* CsPd2Rh2O8 (P21/m): r2SCAN theoretical E_gap 0.00 eV
* perovskite ScYO₃: r2SCAN bulk modulus 178 GPa
* Mg4NiO5 (C2/c): r2SCAN heat of formation -2.54 eV/atom
* Ti₇C₆ (No. 2): r2SCAN shear modulus G 178 GPa, elastic modulus (E) 420 GPa
* BaTe (No. 166): the study of doping limits (r²SCAN+rVV10, against HSE06's band edges) p-type Fermi-level pinning energy above the valence-band maximum -0.46 eV, n-type dopability limit below the conduction-band minimum (CBM) -1.47 eV
* AlTaO4 (Pbcn): r2SCAN theoretical density 7.52 g/cc, ΔE vs. competing phases -27 meV/atom, cohesive energy (E_coh) 7.03 eV/atom; vs observed: density = 7.47 g/cm³ (alumotantite)
* Cs2TiCl4 (Pnma): r²SCAN+U theoretical density 2.98 g/cc, ΔE vs. competing phases 92 meV/atom
* Bi₃SbS₆ (No. 6): HSE06 theoretical E_gap 1.60 eV
* Ga₂Be₇Cd₃₁S₄₀ (No. 1): r²SCANh heat of formation -0.86 eV/atom
* WTa₁₁TiSi₃B₁₄ (No. 59): r2SCAN heat of formation -0.80 eV/atom
* Bi₃Sr₄F₁₇ (No. 148): HSE06 theoretical E_gap 6.42 eV
* HfPtCa₂Si₂O₁₀ (No. 2): r2SCAN heat of formation -2.84 eV/atom
* Sc₂ZnSe₄ (No. 62): r2SCAN bulk modulus 64 GPa
* Na₂Si₄O₉ (No. 2): r²SCAN+rVV10 (remark: with most of the surface rearranged) crystal elongation from the Wulff construction 1.26, equilibrium morphology flatness 2.27, fraction of the Wulff shape covered by the predominant {hkl} family 35 %, average surface energy γ_avg of the Wulff particle 0.72 J m-2, formation energy at a particle size of 5 nm -2.742 eV/atom
* Zn7GeF16 (Pm), (100) surface: r²SCAN+rVV10 surface energy per unit area 0.63 J m-2
* ordered Mg₀.₅Zn₀.₅S (No. 115): HSE06 theoretical E_gap 3.81 eV